{"formula": "Dy2O3", "sg": "No. 206", "case": "Si_O, each chemical potential set to the energy per atom of the pure element", "xc": "rev-vdW-DF2 with HSE06 band edges", "remark": "an unsure finite-size correction; the guest's 4f shell is frozen; not checked against measurements", "formation energy for EF in the middle of the band gap [eV]": 6.46, "thermodynamically stable charge state at EF = E_VBM + Eg/2 [e]": 4}
{"formula": "monoclinic HfO2", "sg": "P21/c", "case": "interstitial H next to interstitial N, charge 0, atom: N with 1 H at 1.02 Å, 1 O at 1.49 Å and 4 Hf at 2.20 to 2.94 Å, part of the defect", "xc": "r²SCAN ΔSCF", "remark": "such values missed their lab check", "N 1s core-level binding energy shift relative to substitutional N on the O site in charge state -1 [eV]": 3.68, "initial-state term of ΔEB(N 1s) (reference: N on the O site, defect charge -1) [eV]": 2.98, "core-hole screening contribution to the N 1s binding-energy shift with respect to substitutional N_O with charge -1 [eV]": 0.70}